HSE06 run on orthorhombic Pt2PdCo3 in Amm2, no. 38 finished: density of states within about 0.2 eV of the Fermi energy = 0.349 states/eV per atom, DOS spin polarization near EF = -34.15 %, highest spin moment of any atom = 2.384 μ_B
r2SCAN run on hexagonal AlInIr2Zr2 in P-6m2, no. 187 finished: density of states within about 0.2 eV of the Fermi energy = 0.606 states/eV per atom